Task: estimate the HSE12 result for GeRhRuTi (space group F4̄3m).
Answer: lowest optical phonon at the zone centre (negative if imaginary) 60.47 cm⁻¹